Crystal; Case; Theory; Remark; Result
hydrogen interstitial in a-SnO2; Fermi level at the conduction band minimum, against ½H2; HSE06 (relaxed in HSE06); "a learned potential made the glass; not checked against measurements"; "site-to-site variation (standard deviation) of ΔH_f for the defect with charge +1 0.29 eV; intersite standard deviation of the energy of formation at charge -1 (hydride centres only at charge -1) 0.58 eV"
N-doped amorphous Ga-Zn-O (one N_O, Ga:Zn = 1:2); Fermi level at the conduction band minimum, against ½N2 and ½O2; HSE06; "a learned potential made the glass; not checked against measurements, and a related check on crystals missed"; "site-to-site variation (standard deviation) of ΔH_f for the defect with charge +1 0.49 eV; site-to-site variation (standard deviation) of ΔH_f for the defect with charge -1 0.33 eV"
Cl-doped amorphous In-Ga-O (one Cl_O, In:Ga = 1:5); Fermi level at the conduction band minimum, against ½Cl2 and ½O2; DD-PBE0; "a learned potential made the glass; not checked against measurements"; site-to-site variation (standard deviation) of ΔH_f for the defect with charge +1 0.54 eV
O vacancy holding one H in amorphous In-W oxide (In:W = 14:1); Fermi level at the conduction band minimum, against ½O2 and ½H2; HISS; "a learned potential made the glass; not checked against measurements; single trapped electrons weren't searched, and may be lower in hybrids"; site-to-site variation (standard deviation) of ΔH_f for the defect with charge +1 0.42 eV